{"formula": "CoCl2(10-14) slab with one more CoCl2 unit", "case": "reaction Co(hfac)* + Cl* → CoCl(hfac)(g) at the added Co atom (originally bonded to 4 Cl), 1.49 nm² cell", "xc": "HSE06-D3(BJ)//r²SCAN+rVV10", "remark": "not checked against measurements", "desorption energy of the etching product [eV]": 1.62}
{"formula": "HfF4(100)", "case": "reaction Hf(OH)3* + F* → Hf vacancy + HfF(OH)3(g) at a top Hf atom (originally bonded to 6 F), 1.52 nm² cell", "xc": "HSE06-D3(BJ)//r²SCAN+rVV10", "remark": "not checked against measurements", "desorption energy of the etching product [eV]": 4.03}
{"formula": "fluorinated monoclinic ZrO2(-111), with 18.0 F per nm²", "case": "reaction ZrCl4* → Zr vacancy + ZrCl4(g) at a top Zr atom (originally bonded to 6 F; already out on the surface, 6.4 Å from its lattice site), in a rebuilt form of the surface, 1.33 nm² cell", "xc": "RPBE//r²SCAN+rVV10", "remark": "not checked against measurements; a state may be metastable; the surface has many rebuilt forms, and lower ones may exist; the surface is metastable, as it has a lower form", "desorption energy of the etching product [eV]": 0.01}
{"formula": "alpha-AlF3 (01-12), 6-fold coordinated site", "case": "reaction Al(CH3)3* → Al vacancy + Al(CH3)3(g) at a top Al atom (originally bonded to 6 F), 1.92 nm² cell", "xc": "HSE06-D3(BJ)//r²SCAN+rVV10", "remark": "not checked against measurements", "desorption energy of the etching product [eV]": 3.34}
{"formula": "(111) facet of CdF2", "case": "reaction CdI* + F* → Cd vacancy + CdFI(g) at a top Cd atom (originally bonded to 7 F), 1.50 nm² cell", "xc": "RPBE//r²SCAN+rVV10", "remark": "not checked against measurements", "desorption energy of the etching product [eV]": 2.07}
{"formula": "fluorinated α-Al2O3(0001), with 15.3 F per nm²", "case": "reaction Al(SCH3)3* → Al vacancy + Al(SCH3)3(g) at a top Al atom (originally bonded to 3 O and 3 F), 1.37 nm² cell", "xc": "ωB97M-V//r²SCAN+rVV10", "remark": "not checked against measurements", "desorption energy of the etching product [eV]": 1.43}
{"formula": "(110) facet of ZnF2", "case": "reaction Zn(NMe3)2* + 2 F* → Zn vacancy + ZnF2(NMe3)2(g) at a top Zn atom (originally bonded to 5 F), 1.65 nm² cell", "xc": "rev-vdW-DF2//r²SCAN+rVV10", "remark": "not checked against measurements; a state may be metastable", "desorption energy of the etching product [eV]": 2.56}
{"formula": "GaF3(01-12) at its fivefold site", "case": "reaction GaH2* + F* → Ga vacancy + GaH2F(g) at a top Ga atom (originally bonded to 5 F), 2.01 nm² cell", "xc": "RPBE//r²SCAN+rVV10", "remark": "not checked against measurements; a state may be metastable", "desorption energy of the etching product [eV]": 1.19}
{"formula": "MnCl2(10-14)", "case": "reaction Mn(SMe2)* + 2 Cl* → Mn vacancy + MnCl2(SMe2)(g) at a top Mn atom (originally bonded to 5 Cl), 1.58 nm² cell", "xc": "HSE06-D3(BJ)//r²SCAN+rVV10", "remark": "not checked against measurements", "desorption energy of the etching product [eV]": 3.07}
{"formula": "(111) facet of SrF2", "case": "reaction Sr(NMe2)* + F* → Sr vacancy + SrF(NMe2)(g) at a top Sr atom (originally bonded to 7 F), 1.29 nm² cell", "xc": "r²SCAN+rVV10", "remark": "not checked against measurements", "desorption energy of the etching product [eV]": 6.26}
{"formula": "(10-10) facet of LaCl3", "case": "reaction La(PEt3)2* + 3 Cl* → La vacancy + LaCl3(PEt3)2(g) at a top La atom (originally bonded to 8 Cl), 1.96 nm² cell", "xc": "RPBE//r²SCAN+rVV10", "remark": "not checked against measurements; a state may be metastable", "desorption energy of the etching product [eV]": -0.04}
{"formula": "clean (01-12) facet of α-Fe2O3", "case": "reaction Fe(hfac)3* + 3 H* (on O) → Fe vacancy holding 3 H + Fe(hfac)3(g) at a top Fe atom (originally bonded to 5 O), 1.35 nm² cell", "xc": "r²SCAN+rVV10", "remark": "not checked against measurements; a state may be metastable; another spin state is close in energy; crowded by its periodic images", "desorption energy of the etching product [eV]": 3.73}